DFT results

CuRuF7 in Imma; r²SCAN; distance to the next valence band of its spin: 0.47 eV
monoclinic Ag2Ni3Cl8 in C2/m; r2SCAN+U; distance to the next valence band of its spin: 0.02 eV
Sr2MnAs2 in Cmc21; r2SCAN+rVV10; distance to the next valence band of its spin: 0.01 eV
monoclinic Ba2Fe2Ti4O13 in C2/m; r2SCAN+U; distance to the next valence band of its spin: 0.00 eV
tetragonal Rb2TcClF5 in I4mm; r²SCAN; distance to the next valence band of its spin: 0.00 eV
Mn2O(PO4) in P-1; r2SCAN+U; distance to the next valence band of its spin: 0.00 eV
tetragonal SrLaVO4 in I4mm; r2SCAN+U; distance to the next valence band of its spin: 0.00 eV
monoclinic Zn2(O2)F4 in C2/m; r2SCAN+rVV10; distance to the next valence band of its spin: 0.00 eV
C16H12MnN2O4 in P-1; r2SCAN+rVV10; distance to the next valence band of its spin: 0.10 eV
monoclinic Na3MgIr2O6 in C2/m; r²SCAN; distance to the next valence band of its spin: 0.00 eV
monoclinic Ca2PuZrN4 in P2/m; r²SCAN; distance to the next valence band of its spin: 0.05 eV
rhombohedral Cs2MnInCl6 in R-3m; r2SCAN+U+rVV10; distance to the next valence band of its spin: 0.54 eV